Crystal  Space group  Theory  Result
IrBrCl3  Cc  r²SCAN+rVV10  Ir–Cl nearest-neighbor distance 2.27 Å; Ir–Br nearest-neighbor distance 2.39 Å
In4La5Ge  P4/mmm  DFT-r2SCAN  resistivity × MFP, worst axis 41.5 ×10⁻¹⁶ Ω m²
Ag2CeGe2  I4/mmm  DFT-r2SCAN  interband part of Im ε(ω) at a photon energy of 0.5 eV 17; interband part of Im ε(ω) at a photon energy of 0.75 eV 40; interband part of Im ε(ω) at a photon energy of 1 eV 39; interband part of Im ε(ω) at a photon energy of 1.25 eV 27; interband part of Im ε(ω) at a photon energy of 1.5 eV 20; interband part of Im ε(ω) at a photon energy of 2 eV 17
In3Mg2Sr  P63/mmc  DFT-r2SCAN  zz component of the Sr electric-field-gradient tensor in its principal axis system -0.54 ×10²¹ V/m²; η of the EFG at Sr 0.00; magnitude of CQ(Sr) 4.00 MHz; frequency of the uppermost Sr NQR line 0.667 MHz; zz component of the Mg electric-field-gradient tensor in its principal axis system 0.97 ×10²¹ V/m²; η of the EFG at Mg 0.00
In2Nb6VCl18  R-3  r²SCAN+U  elastic constant C15 -5.1 GPa
Zn2Cu4Ca3  C2/m  DFT-r2SCAN  real part of the dielectric function at 633 nm -11; imaginary permittivity ε″ at 633 nm 7.6
UCuP2  I4/mmm  DFT-r2SCAN  U 6d PDOS per atom integrated over occupied states 2.7; U 5f PDOS per atom integrated over occupied states 3.1; U 5f-band center vs. EF (occupied states) -0.91 eV; Cu 3d PDOS per atom integrated over occupied states 9.7; Cu 3d-band center vs. EF (occupied states) -3.85 eV; P 3p PDOS per atom integrated over occupied states 3.5
YTiCo  P4/nmm  DFT-r2SCAN  net spin moment 0.00 μ_B/atom
Ba5Si8O21  C2/c  DFT-r2SCAN  average net Bader charge per Ba atom 1.68 e; average net Bader charge per Si atom 3.32 e; average net Bader charge per O atom -1.66 e
RuMgLa2  Cmcm  r²SCAN+rVV10  wavelength at the reflectance minimum 390 nm; reflectance at the dip minimum 47 %
Hf6C  P-31m  DFT-r2SCAN  interband part of Im ε(ω) at a photon energy of 0.5 eV 48; interband part of Im ε(ω) at a photon energy of 0.75 eV 39; interband part of Im ε(ω) at a photon energy of 1 eV 34; interband part of Im ε(ω) at a photon energy of 1.25 eV 25; interband part of Im ε(ω) at a photon energy of 1.5 eV 23; interband part of Im ε(ω) at a photon energy of 2 eV 20
ZnCoMo  I4mm  DFT-r2SCAN  volume per atom 13.2 Å³/atom
IrRhEu  Imma  DFT-r2SCAN  Eu atomic magnetic moment μ(Eu) 6.69 μ_B; Rh atomic magnetic moment μ(Rh) -0.31 μ_B; Ir atomic magnetic moment μ(Ir) -0.43 μ_B
NiMgLa2O6  R-3  r²SCAN+U  valence-band separation Ev1 − Ev2 0.07 eV
MnMg2K3F9  P-3m1  r²SCAN+U  average net Bader charge per K atom 0.89 e; average net Bader charge per Mg atom 1.79 e; average net Bader charge per Mn atom 1.64 e; average net Bader charge per F atom -0.88 e
C10H10O4  P21/c  r²SCAN + SOC  SOC-induced valence-band spin splitting 0.00 meV; linear-in-k valence-band spin-splitting parameter 0.00 eV Å; conduction-band spin splitting 0.00 meV; spin-splitting parameter α of the conduction band 0.00 eV Å